{"formula": "gallium zinc oxide (amorphous, 2 Ga per 1 Zn)", "case": "Ga atom (with a share of the trapped electrons; neighbours O at 1.86, 1.91, 2.05 and 2.08 Å; nearest metal Zn at 2.35 Å; 1.82 Å from the defect) at an O vacancy (charge 0; the missing O was bonded to 1 Ga and 2 Zn; nearest metals Zn at 1.3 Å, Ga at 1.8 Å, Zn at 2.8 Å, Ga at 3.0 Å and Zn at 3.1 Å)", "xc": "LAK on r²SCAN geometries", "remark": "such values missed their lab check; a learned potential made the glass; includes a lasting rearrangement of the glass; the sign means little, as η is near 1", "⁷¹Ga C_Q [MHz]": -16.3, "quadrupolar asymmetry": 0.90}
{"formula": "bare m-HfO₂(1̄11) surface", "case": "ordered monolayer of the thiol C4H10S (R-SH → RS* + H*, R = butyl, H* on a surface anion), molecular coverage 4.58 nm⁻², 2 per periodic cell", "xc": "optB88-vdW on rev-vdW-DF2 geometries", "remark": "this kind of calculation missed its lab check; such changes were mostly too negative; protons moved, so the layer isn't quite the equation's product", "work function shift ΔΦ on coating (vacuum-level step, excluding band bending) [eV]": -0.74}